Simulation summary

Calculations on the recoil ejection of HfBr2 from the surface of initially bare monoclinic HfO2(-111), then modified (O replaced by 2 Br: 3.1 per nm²) (kick along the outward normal to the group HfBr2 as a whole with ligands that it shared with its neighbours, which has 4 Hf-O and 3 Br-Hf bonds to the surface and whose Hf lies 2.50 Å below the highest atom, 1.31 nm² cell at 0 K) with r2SCAN yield a mean length of its Hf-O bonds to the surface (before the kick) of 2.02 Å, a mean length of its Br-Hf bonds to the surface (before the kick) of 2.82 Å, a mean Hf-Br bond length within the group (before the kick) of 2.79 Å, a total Bader charge of the group (before the kick) of 1.25 e, a Bader charge of the kicked Hf (before the kick) of 2.50 e and a mean Bader charge of the Hf bonded to it (before the kick) of 2.55 e.